With r²SCAN+rVV10, we obtain for Cl2 on clean amorphous InGaZnO4 (adsorbed as the whole molecule, 0.86 per square nanometre) (remark: not checked against measurements; partly dissociated, with a bond stretched by over 18%; one small patch, and a learned potential made the glass; at best metastable, as a reacted form is lower in r2SCAN+rVV10) an adsorption energy (negative if bound) of -1.09 eV.